Computed values

mBJ predicts that MgZn7Se8 (I-42m, #121) has a calculated electronic band gap of 2.90 eV.
PET-MAD-S 1.6 (machine-learned potential) predicts that RbInP (C2/m, #12) (remark: without LO-TO splitting) has a maximum zone-center phonon frequency (no LO-TO splitting) of 264 1/cm.
MVS gives Ag9Zn (P4/m) a DOS within ~0.2 eV of EF of 0.265 states/eV per atom.
DFT-HSE06 predicts that CsLuS2 (R-3m, #166) has a calculated direct band gap of 3.789 eV.
DFT-r2SCAN gives Ga3NAs2 (Imm2) a V/N of 18.3 Å3/atom.
DFT-PBEsol gives Co2Pt (P-3m1) a cell parameter a of 2.614 Å, a c of 6.223 Å, a ρ of 14.11 g/cm3 and a nearest-neighbor distance averaged over all atoms of 2.468 Å.
DFT-r2SCAN gives Fe2Rh3Pt2Ni (Pmm2, #25) a V/N of 13.6 Å3/atom.
MACE-MPA-0 (machine-learned potential) gives Cs4Pd2Te3Se (C2/m, #12) (Cm ordered phase, 0% dissimilar pairs) a V/N of 38.3 Å3/atom.
DFT-r2SCAN predicts that Pd8Se7S (P1) (at 3 GPa) (remark: doubtful: the average over energy may be far from the value at the Fermi level itself, and can even change the other way) has a DOS within ~0.4 eV of EF of 0.318 states/eV per atom.
N12 predicts that Hf2FeIr3 (Cmmm) (+1.5% uniaxial strain along [001], other dimensions held) has a magnetization M of 0.31 μ_B/atom.
mBEEF gives RbScGaF7 (Immm, #71) (remark: doubtful) a harmonic mean of the directional hole effective masses of 5.507 m0.
DFT-PBEsol predicts that Nd2ScNO3 (I4mm, #107) has a largest local spin magnetic moment μ_spin of 2.878 Bohr magnetons.
vdW-DF3-opt1 gives ZrTi3Si3Ge (Pm, #6) (shear strain of +5.4% between the [100] and [010] directions) a DOS within ~0.2 eV of EF of 0.405 states/eV per atom.
DFT-r2SCAN predicts that Zn4SSe3 (Amm2, #38) (-1.5% strain along [010], no Poisson relaxation) has a harmonic mean of the directional hole effective masses of 0.355 m0, an energy relative to the unstrained structure of 2.065 meV per atom and a σ (uniaxial, tension positive) of -1.882 GPa.
r²SCAN+D3(BJ) gives TaTi4S7Se3 (P3m1) a heat of formation of -1.43 eV per atom.
DFT-PBEsol gives Pd8SbP2 (C2/m, #12) ((100)-plane biaxial strain: -1.5%) a V/N of 14.8 Å3/atom.
rMS-RPBEl predicts that MgTiCdGa (Pmmm, #47) (cell parameters taken from MgTiZnGa) has a DOS within ~0.2 eV of EF of 0.444 states/eV per atom and an avg. Fermi velocity vF of 4.454 10⁵ m/s.
DFT-r2SCAN gives Pt3Ni (P4/mmm) (+1.6% uniaxial strain along [001], other dimensions held) a magnetization M of 0.50 μ_B/atom.
r²SCAN-L gives NiCuAl (Imma, #74) (pressurized to 4.5 GPa) a calculated electronic band gap of 0.00 eV.
DFT (LDA) predicts that C18H4Cl4P4S4 (P-1, #2) (remark: doubtful: the cells may differ in a second way, such as a distortion that only some of them made, so their differences needn't come from the stated change) has a calculated direct band gap of 0.766 eV.
DFT (LDA) predicts that full-Heusler MnPd2Sb has a magnetization M of 1.06 μ_B/atom. When it is measured, the saturation moment per atom is 1.1 μB (L2_1 Heusler).
DFT-PBEsol predicts that Pd2S (P6_3/mmc, #194) has a DOS within ~0.2 eV of EF of 0.628 states/eV per atom.
rVV10 predicts that 3R-tantalum carbosulfide (R-3m, #166) ((0001)-plane biaxial strain: +1%) has a DOS within ~0.2 eV of EF of 0.291 states/eV per atom, an energy relative to the unstrained structure of 3.154 meV per atom and a mean in-plane stress σ∥ (positive = tensile) of 3.023 GPa.
DFT-r2SCAN predicts that Rh4NiCu5 (P3m1, #156) has a V/N of 12.5 Å3/atom.
BLYP gives TiFeGa (I4mm) a heat of formation of -0.24 eV per atom.
DFT-r2SCAN predicts that CaInAlF6 (P312, #149) has a V/N of 16.8 Å3/atom.
optPBE-vdW predicts that PdTi7Ge4 (P-3m1) (remark: doubtful: it includes the strain energy of another functional's geometry) has a heat of formation of -0.51 eV per atom.
r²SCAN+D4 predicts that C2F6Hg2O6Se2 (P-1) (at 1.5 GPa) has a V/N of 14.2 Å3/atom.
DFT-PBEsol predicts that neptunium monophosphide (Fm-3m, #225) has a heat of formation of -0.68 eV per atom.
DFT (LDA) predicts that Ta5Au3 (P4/mmm) has a DOS within ~0.2 eV of EF of 0.598 states/eV per atom.
WC gives HfMn2Cu (P4/mmm) a V/N of 14.0 Å3/atom.
rev-vdW-DF2 gives Ba2BiSb3O8 (Cm, #8) a heat of formation of -1.98 eV per atom.